DFT results

Ta2W2Ge3Si5 (Pm)
functional: PBEsol
E_f: -0.34 eV atom⁻¹

Bi5GaSe4Te5 (P3m1)
functional: PBE+D3(BJ)
E_f: -0.27 eV atom⁻¹

GaAlAs2 (Cc)
functional: PET-OMAD-S (machine-learned potential)
E_f: -0.36 eV atom⁻¹

CoCu (P-3m1)
functional: PBE
E_f: 0.06 eV atom⁻¹

Pb6Hg2S3Se5 (Pm)
functional: r²SCAN
E_f: -0.54 eV atom⁻¹

Fe3HgC (Pm-3m)
functional: PET-OMat-S (machine-learned potential)
E_f: 0.19 eV atom⁻¹

In3P2Sb (Imm2)
functional: MACE-MPA-0 (machine-learned potential)
E_f: -0.18 eV atom⁻¹

HfNbB4 (P6/mmm)
functional: r²SCAN
E_f: -0.91 eV atom⁻¹

LuCl3 (P63/m)
functional: rSCAN
remark: doubtful: it includes the strain energy of another functional's geometry
E_f: -2.48 eV atom⁻¹
experiment: LuCl3 (γ): formation enthalpy = -227.9 kcal/mol (298 K)

WSSe (R3m)
functional: PBE+D3(BJ)
E_f: -0.74 eV atom⁻¹

Pb2SeTe (R-3m)
functional: AM05
remark: doubtful: it includes the strain energy of another functional's geometry
E_f: -0.44 eV atom⁻¹

La3Ge7 (Cmmm)
functional: PET-MAD-S 1.6 (machine-learned potential)
E_f: -0.60 eV atom⁻¹